| Crystal | Space group | Case | Functional | Result | lab value |
|---|---|---|---|---|---|
| GaInMgTe4 | I-4 | - | DFT (r2SCAN) | highest principal lattice thermal conductivity (LTC) at room temperature from an r2SCAN phonon BTE calculation 3.91 W/m-K | - |
| ordered Mg0.5Zn0.5S | I-42d | - | DFT (r2SCAN) | highest principal lattice thermal conductivity (LTC) at room temperature from an r2SCAN phonon BTE calculation 15.46 W/m-K | - |
| Cd2InLiTe4 | I-42m | - | r2SCAN+rVV10 | highest principal lattice thermal conductivity (LTC) at room temperature from an r2SCAN phonon BTE calculation 3.66 W/m-K | - |
| OsSn | P2_13 | - | DFT (r2SCAN) | highest principal lattice thermal conductivity (LTC) at room temperature from an r2SCAN phonon BTE calculation 3.41 W/m-K; fraction of bulk lattice thermal conductivity retained at a grain size of 50 nm at room temperature (r2SCAN) 63.4 % | - |
| ordered AgInTe0.5Se1.5 | C2 | - | DFT (r2SCAN) | highest principal lattice thermal conductivity (LTC) at room temperature from an r2SCAN phonon BTE calculation 1.02 W/m-K | - |
| Al2Te4Zn | I-4 | - | DFT (r2SCAN) | highest principal lattice thermal conductivity (LTC) at room temperature from an r2SCAN phonon BTE calculation 6.60 W/m-K; increase in κL from natural abundance to isotopically pure at room temperature in r2SCAN 3.2 % | - |
| CaO4Sc2 | Cmcm | - | DFT (r2SCAN) | highest principal lattice thermal conductivity (LTC) at room temperature from an r2SCAN phonon BTE calculation 13.78 W/m-K | - |
| chalcopyrite As2SiZn | I-42d | - | r2SCAN+rVV10 | highest principal lattice thermal conductivity (LTC) at room temperature from an r2SCAN phonon BTE calculation 23.52 W/m-K | - |
| Mg2S3Zn | Cc | - | DFT (r2SCAN) | highest principal lattice thermal conductivity (LTC) at room temperature from an r2SCAN phonon BTE calculation 13.98 W/m-K | - |
| Be2MgSe3 | Cmc2_1 | temperature: 300 | DFT (r2SCAN) | highest principal lattice thermal conductivity (LTC) at room temperature from an r2SCAN phonon BTE calculation 20.88 W/m-K; average lattice thermal conductivity κL at room temperature without isotope scattering (Boltzmann transport equation, r2SCAN) 22.22 W/m-K; r2SCAN BTE 4ph share of heat-carrying phonon scattering at room temperature 6.0 %; phonon mean free path at which the normalized cumulative κL reaches 0.5 (BTE with r2SCAN, T = 300 K) 178.0 nm; κL along a at room temperature (BTE, r2SCAN) 18.39 W/m-K; b-axis lattice thermal conductivity at room temperature from the Boltzmann transport equation with r2SCAN 20.88 W/m-K | - |
| AgCd2GaTe4 | I-42m | - | r2SCAN+rVV10 | highest principal lattice thermal conductivity (LTC) at room temperature from an r2SCAN phonon BTE calculation 2.10 W/m-K | - |
| PrSmTe3 | Pnma | - | DFT (r2SCAN) | highest principal lattice thermal conductivity (LTC) at room temperature from an r2SCAN phonon BTE calculation 2.28 W/m-K | - |
| Ag2BeSnTe4 | I-4 | temperature: 300 | r2SCAN+rVV10 | highest principal lattice thermal conductivity (LTC) at room temperature from an r2SCAN phonon BTE calculation 1.62 W/m-K; average lattice thermal conductivity κL at room temperature without isotope scattering (Boltzmann transport equation, r2SCAN) 1.59 W/m-K; r2SCAN BTE 4ph share of heat-carrying phonon scattering at room temperature 26.8 %; phonon mean free path at which the normalized cumulative κL reaches 0.5 (BTE with r2SCAN, T = 300 K) 62.6 nm; κL along a at room temperature (BTE, r2SCAN) 1.62 W/m-K; b-axis lattice thermal conductivity at room temperature from the Boltzmann transport equation with r2SCAN 1.62 W/m-K | - |
| sphalerite TeZn | - | - | DFT (r2SCAN) | highest principal lattice thermal conductivity (LTC) at room temperature from an r2SCAN phonon BTE calculation 18.97 W/m-K | - |
| ordered CdGeAs1.5P0.5 | C2 | - | r2SCAN+rVV10 | highest principal lattice thermal conductivity (LTC) at room temperature from an r2SCAN phonon BTE calculation 7.33 W/m-K | - |
| Al2MgO4 spinel | Fd-3m | temperature: 300 | DFT (r2SCAN) | highest principal lattice thermal conductivity (LTC) at room temperature from an r2SCAN phonon BTE calculation 35.79 W/m-K; average lattice thermal conductivity κL at room temperature without isotope scattering (Boltzmann transport equation, r2SCAN) 36.24 W/m-K; r2SCAN BTE 4ph share of heat-carrying phonon scattering at room temperature 2.7 %; phonon mean free path at which the normalized cumulative κL reaches 0.5 (BTE with r2SCAN, T = 300 K) 87.1 nm; κL along a at room temperature (BTE, r2SCAN) 35.79 W/m-K; b-axis lattice thermal conductivity at room temperature from the Boltzmann transport equation with r2SCAN 35.79 W/m-K | thermal conductivity 15 W/(m K) (ceramic) |
| CdGaNO | Pmn2_1 | temperature: 300 | DFT (r2SCAN) | highest principal lattice thermal conductivity (LTC) at room temperature from an r2SCAN phonon BTE calculation 29.60 W/m-K; average lattice thermal conductivity κL at room temperature without isotope scattering (Boltzmann transport equation, r2SCAN) 23.94 W/m-K; r2SCAN BTE 4ph share of heat-carrying phonon scattering at room temperature 10.3 %; phonon mean free path at which the normalized cumulative κL reaches 0.5 (BTE with r2SCAN, T = 300 K) 54.2 nm; κL along a at room temperature (BTE, r2SCAN) 29.60 W/m-K; b-axis lattice thermal conductivity at room temperature from the Boltzmann transport equation with r2SCAN 16.88 W/m-K | - |
| kesterite Cu2GeS4Zn | - | temperature: 300 | DFT (r2SCAN) | highest principal lattice thermal conductivity (LTC) at room temperature from an r2SCAN phonon BTE calculation 8.26 W/m-K; average lattice thermal conductivity κL at room temperature without isotope scattering (Boltzmann transport equation, r2SCAN) 8.33 W/m-K; r2SCAN BTE 4ph share of heat-carrying phonon scattering at room temperature 12.2 %; phonon mean free path at which the normalized cumulative κL reaches 0.5 (BTE with r2SCAN, T = 300 K) 154.5 nm; κL along a at room temperature (BTE, r2SCAN) 8.26 W/m-K; b-axis lattice thermal conductivity at room temperature from the Boltzmann transport equation with r2SCAN 8.26 W/m-K | - |
| hexagonal La2O2S | P-3m1 | temperature: 300 | DFT (r2SCAN) | highest principal lattice thermal conductivity (LTC) at room temperature from an r2SCAN phonon BTE calculation 11.66 W/m-K; average lattice thermal conductivity κL at room temperature without isotope scattering (Boltzmann transport equation, r2SCAN) 10.66 W/m-K; r2SCAN BTE 4ph share of heat-carrying phonon scattering at room temperature 4.0 %; phonon mean free path at which the normalized cumulative κL reaches 0.5 (BTE with r2SCAN, T = 300 K) 74.2 nm; κL along a at room temperature (BTE, r2SCAN) 11.66 W/m-K; b-axis lattice thermal conductivity at room temperature from the Boltzmann transport equation with r2SCAN 11.66 W/m-K | thermal conductivity 0.05 W/(cm K), or 5 W/(m K) (hexagonal, single crystal) |
| AlCuTe4Zn2 | I-4 | temperature: 300 | r2SCAN+rVV10 | highest principal lattice thermal conductivity (LTC) at room temperature from an r2SCAN phonon BTE calculation 12.69 W/m-K; average lattice thermal conductivity κL at room temperature without isotope scattering (Boltzmann transport equation, r2SCAN) 12.90 W/m-K; r2SCAN BTE 4ph share of heat-carrying phonon scattering at room temperature 16.8 %; phonon mean free path at which the normalized cumulative κL reaches 0.5 (BTE with r2SCAN, T = 300 K) 260.6 nm; κL along a at room temperature (BTE, r2SCAN) 12.69 W/m-K; b-axis lattice thermal conductivity at room temperature from the Boltzmann transport equation with r2SCAN 12.69 W/m-K | - |
| AgN2P | I-42d | - | DFT (r2SCAN) | highest principal lattice thermal conductivity (LTC) at room temperature from an r2SCAN phonon BTE calculation 15.03 W/m-K | - |
| GeMg2P4Pb | I-4 | - | DFT (r2SCAN) | highest principal lattice thermal conductivity (LTC) at room temperature from an r2SCAN phonon BTE calculation 12.50 W/m-K | - |
| AlNOZn | P3m1 | temperature: 300 | DFT (r2SCAN) | highest principal lattice thermal conductivity (LTC) at room temperature from an r2SCAN phonon BTE calculation 61.74 W/m-K; average lattice thermal conductivity κL at room temperature without isotope scattering (Boltzmann transport equation, r2SCAN) 60.91 W/m-K; r2SCAN BTE 4ph share of heat-carrying phonon scattering at room temperature 6.2 %; phonon mean free path at which the normalized cumulative κL reaches 0.5 (BTE with r2SCAN, T = 300 K) 162.7 nm; κL along a at room temperature (BTE, r2SCAN) 61.74 W/m-K; b-axis lattice thermal conductivity at room temperature from the Boltzmann transport equation with r2SCAN 61.74 W/m-K | - |
| ordered Ga1.5Al0.5O3 | R-3 | - | DFT (r2SCAN) | highest principal lattice thermal conductivity (LTC) at room temperature from an r2SCAN phonon BTE calculation 14.32 W/m-K | - |